r2SCAN meta-GGA run on TiSi2O6 in C2, under uniaxial strain of -2% in the [010] direction finished: unit-cell parameter a = 9.347 Å, b lattice parameter = 4.814 Å, c lattice constant = 5.628 Å, ρ = 2.624 g/cm3, nearest-neighbor distance averaged over all atoms = 1.640 Å, min. Ti–1NN distance = 1.807 Å